| Formula | System | Functional | Remark | Result |
|---|---|---|---|---|
| amorphous Ta₂O₅ film surface with an areal OH density of 4.7/nm² | tetrakis(dimethylamido)hafnium adsorbed on a full inhibitor layer of (dimethylamino)trimethylsilane (bound by SiMe3(NMe2) + H* → SiC3H9* + C2H7N; 3.9 per nm²), 1.27 nm² cell | transition-state theory on HSE06-D3(BJ)//r2SCAN+rVV10 | not checked against measurements; one patch of a glass that a learned potential made; the slab has a lower form; with estimated vibrations | log10[k_des,mol (s⁻¹)] at 150 °C 11.3; log10[k_des,mol (s⁻¹)] at 250 °C 12.8 |
| amorphous HfO₂ surface with 6.7 F atoms per nm² | full inhibitor layer of aniline (bound by aniline → aniline*), 1.19 nm² cell, 3.3 molecules per nm² | transition-state theory on optB88-vdW//r2SCAN+rVV10 | r2SCAN+rVV10 missed its lab check on layers' densities and losses; one patch of a glass that a learned potential made; the slab has a lower form | log10[k_des,mol (s⁻¹)] at 150 °C 5.7; log10[k_des,mol (s⁻¹)] at 250 °C 8.0; log10[k_des,mol (s⁻¹)] at 350 °C 9.5; log10[k_des,mol (s⁻¹)] at 450 °C 10.6 |
| Ge(100)-(2×1) with two H per dimer, one on each dimer atom | Ge2H6 adsorbed, 1.28 nm² cell | transition-state theory on ωB97M-V//r2SCAN+rVV10 | not checked against measurements | log10[k_des,mol (s⁻¹)] at 150 °C 10.9; log10[k_des,mol (s⁻¹)] at 250 °C 11.9; log10[k_des,mol (s⁻¹)] at 350 °C 12.5; log10[k_des,mol (s⁻¹)] at 450 °C 12.9 |
| amorphous SiO₂ film surface with an areal OH density of 4.1/nm² | H2 adsorbed on a full inhibitor layer of (dimethylamino)trimethylsilane (bound by SiMe3(NMe2) + H* → SiC3H9* + C2H7N; 2.8 per nm²), 1.45 nm² cell | transition-state theory on rev-vdW-DF2//r2SCAN+rVV10 | r2SCAN+rVV10 missed its lab check on layers' densities and losses; one patch of a glass that a learned potential made; the slab has a lower form | log10[k_des,mol (s⁻¹)] at 150 °C 11.9; log10[k_des,mol (s⁻¹)] at 250 °C 11.8; log10[k_des,mol (s⁻¹)] at 350 °C 11.7; log10[k_des,mol (s⁻¹)] at 450 °C 11.6 |
| clean Cu(111) | tetrakis(dimethylamido)hafnium adsorbed on a full inhibitor layer of methanesulfonic acid (bound by MeSO3H → CH3SO3* + ½ H2; 5.4 per nm²), 1.48 nm² cell | transition-state theory on r2SCAN+rVV10 | not checked against measurements; the reference layer relaxed to a lower form; with estimated vibrations | log10[k_des,mol (s⁻¹)] at 150 °C 12.8 |
| amorphous MoO3 with 4.1 OH per nm² (a model of molybdenum's native oxide), carrying the product of Mo(CO)6 → Mo(CO)5* + CO | H2 adsorbed, 1.46 nm² cell | transition-state theory on rev-vdW-DF2//r2SCAN+rVV10 | not checked against measurements; one patch of a glass that a learned potential made; the precursor's own reaction is doubtful | log10[k_des,mol (s⁻¹)] at 450 °C 13.1 |
| clean W(110) | methoxo(methyl)bis(methylcyclopentadienyl)hafnium adsorbed on a full inhibitor layer of butylphosphonic acid (bound by BuPO3H2 → PC4H10O3* + ½ H2; 5.4 per nm²), 1.48 nm² cell | transition-state theory on optB88-vdW//r2SCAN+rVV10 | not checked against measurements; with estimated vibrations | log10[k_des,mol (s⁻¹)] at 150 °C 10.4; log10[k_des,mol (s⁻¹)] at 250 °C 12.0; log10[k_des,mol (s⁻¹)] at 350 °C 13.1 |
| Cu2O(100) with 5.6 bridging OH per nm² (a model of copper's native oxide) | H2 adsorbed on a full inhibitor layer of acetylacetone (enol) (bound by Hacac + OH* → C5H7O2* + H2O; 2.8 per nm²), 1.43 nm² cell | transition-state theory on HSE06-D3(BJ)//r2SCAN+rVV10 | r2SCAN+rVV10 missed its lab check on layers' densities and losses | log10[k_des,mol (s⁻¹)] at 150 °C 12.5; log10[k_des,mol (s⁻¹)] at 250 °C 12.5; log10[k_des,mol (s⁻¹)] at 350 °C 12.4; log10[k_des,mol (s⁻¹)] at 450 °C 12.3 |
| amorphous Al₂O₃ film surface with an areal OH density of 7.2/nm² | tetrakis(dimethylamido)molybdenum adsorbed on a full inhibitor layer of (dimethylamino)trimethylsilane (bound by SiMe3(NMe2) + H* → SiC3H9* + C2H7N; 2.7 per nm²), 1.11 nm² cell | transition-state theory on r2SCAN+rVV10 | not checked against measurements; one patch of a glass that a learned potential made; the slab has a lower form; with estimated vibrations | log10[k_des,mol (s⁻¹)] at 150 °C 12.1 |
| β-Si₃N₄(0001) covered with Cl (6.0 nm⁻²) and NH (6.0 nm⁻²) | Mo(CO)6 adsorbed, 1.50 nm² cell | transition-state theory on ωB97M-V//r2SCAN+rVV10 | not checked against measurements | log10[k_des,mol (s⁻¹)] at 150 °C 12.8 |
| bare Mo(110) | Mo(CO)6 adsorbed on a full inhibitor layer of 1,3-dimethylimidazol-2-ylidene (bound by IMe → C5H7N2* + ½ H2; 2.6 per nm²), less one molecule per cell,, 1.54 nm² cell | transition-state theory on r2SCAN+rVV10 | not checked against measurements; with estimated vibrations | log10[k_des,mol (s⁻¹)] at 150 °C 11.9 |
| Si(100)-(2×1), with one Cl on each dimer atom | HfCl4 adsorbed, 1.18 nm² cell | transition-state theory on ωB97M-V//r2SCAN+rVV10 | not checked against measurements | log10[k_des,mol (s⁻¹)] at 150 °C 12.9 |
| dimerized (100) face of Si₀.₅Ge₀.₅ (2×1 reconstruction, every dimer atom singly H-terminated) | BCl3 adsorbed, 1.22 nm² cell | transition-state theory on HSE06-D3(BJ)//r2SCAN+rVV10 | not checked against measurements; one random arrangement of the alloy | log10[k_des,mol (s⁻¹)] at 150 °C 12.0; log10[k_des,mol (s⁻¹)] at 250 °C 12.7; log10[k_des,mol (s⁻¹)] at 350 °C 13.1 |
| amorphous TiO₂ film surface with an areal OH density of 4.1/nm² | MoO2Cl2 adsorbed on a full inhibitor layer of (dimethylamino)trimethylsilane (bound by SiMe3(NMe2) + H* → SiC3H9* + C2H7N; 3.4 per nm²), 1.46 nm² cell | transition-state theory on optB88-vdW//r2SCAN+rVV10 | not checked against measurements; one patch of a glass that a learned potential made; with estimated vibrations | log10[k_des,mol (s⁻¹)] at 250 °C 11.9; log10[k_des,mol (s⁻¹)] at 400 °C 13.0 |
| clean (100)-oriented TiN surface | (benzene)(1,3-cyclohexadiene)ruthenium adsorbed on a full inhibitor layer of aniline (bound by aniline → C6H6N* + ½ H2; 4.5 per nm²), 1.78 nm² cell | transition-state theory on optB88-vdW//r2SCAN+rVV10 | not checked against measurements; with estimated vibrations | log10[k_des,mol (s⁻¹)] at 150 °C 10.9; log10[k_des,mol (s⁻¹)] at 250 °C 12.3 |
| bare Ru(0001) | HfCl4 adsorbed on a full inhibitor layer of butanal (bound by butanal → C4H7O* + ½ H2; 3.8 per nm²), 1.57 nm² cell | transition-state theory on rev-vdW-DF2//r2SCAN+rVV10 | not checked against measurements; it binds more strongly between the inhibitors; with estimated vibrations | log10[k_des,mol (s⁻¹)] at 150 °C 12.8 |
| amorphous Si2N2O with 1.7 NH2, 3.4 OH and 3.4 NH per nm² | HfCl4 adsorbed on a full inhibitor layer of (dimethylamino)trimethylsilane (bound by SiMe3(NMe2) + H* → SiC3H9* + C2H7N; 2.5 per nm²), 1.18 nm² cell | transition-state theory on ωB97M-V//r2SCAN+rVV10 | not checked against measurements; one patch of a glass that a learned potential made; the slab has a lower form; with estimated vibrations | log10[k_des,mol (s⁻¹)] at 150 °C 9.6; log10[k_des,mol (s⁻¹)] at 250 °C 11.3; log10[k_des,mol (s⁻¹)] at 350 °C 12.5 |
| hydroxylated monoclinic ZrO₂(-111) with 4.5 bridging OH nm⁻² | inhibitor layer of pyridine (bound by pyridine → pyridine*), 1.33 nm² cell, 0.8 molecules per nm² | transition-state theory on rev-vdW-DF2//r2SCAN+rVV10 | r2SCAN+rVV10 missed its lab check on layers' densities and losses; this layer may not form | log10[k_des,mol (s⁻¹)] at 150 °C 6.0; log10[k_des,mol (s⁻¹)] at 250 °C 8.1; log10[k_des,mol (s⁻¹)] at 350 °C 9.5; log10[k_des,mol (s⁻¹)] at 450 °C 10.5 |
| SiC (4H polytype, (0001) surface, one OH bound to each top Si) | tetrakis(dimethylamido)hafnium adsorbed, 0.98 nm² cell | transition-state theory on r2SCAN+rVV10 | not checked against measurements; on the hexagonally stacked one of this polytype's two terraces | log10[k_des,mol (s⁻¹)] at 150 °C 12.4 |
| bare C54-TiSi2(001) | tetrakis(dimethylamido)hafnium adsorbed on a full inhibitor layer of (dimethylamino)trimethylsilane (bound by SiMe3(NMe2) → SiC3H9* + C2H6N*; 1.3 per nm²), 1.57 nm² cell | transition-state theory on optB88-vdW//r2SCAN+rVV10 | not checked against measurements; the slab has a lower form; with estimated vibrations | log10[k_des,mol (s⁻¹)] at 150 °C 9.5; log10[k_des,mol (s⁻¹)] at 250 °C 11.4; log10[k_des,mol (s⁻¹)] at 350 °C 12.6 |
| AlN(0001), with NH2 on three in four of the top Al atoms and NH3 on the rest | tetrakis(dimethylamido)hafnium adsorbed, 1.00 nm² cell | transition-state theory on HSE06-D3(BJ)//r2SCAN+rVV10 | not checked against measurements; the polar slab has an unscreened field | log10[k_des,mol (s⁻¹)] at 150 °C 11.6 |